Computed values

| Compound | System | Method | Remark | Result |
|---|---|---|---|---|
| amorphous HfO2 with 6.7×10¹⁴ OH/cm² | reaction [C11H19O2]* + HfCl4 → Cl* + [C11H19O2]HfCl3* at a full inhibitor layer of 2,2,6,6-tetramethyl-3,5-heptanedione (enol) (bound by Hthd + OH* → C11H19O2* + H2O; 1.7 per nm²), 1.19 nm² cell | HSE06-D3(BJ)//r²SCAN+rVV10 | not checked against measurements; in the adsorbed product the ligand only bridges to the surface; one patch of a glass that a learned potential made | ΔE, separated reactants → adsorbed products -1.36 eV |
| aqueous-phase conversion of [Ru(H2O)6]³⁺ to [RuBr(H2O)5]²⁺ by coordination of Br⁻ and loss of H2O | - | ωB97M-V/SMD//B3LYP-D4 with 12 explicit outer waters | this method missed its lab check; the method's mean absolute error on like measurements is 1.8 log units | log stability constant (log₁₀ K) at 25 °C 1.2; standard Gibbs free energy of reaction at 25 °C -7.1 kJ/mol |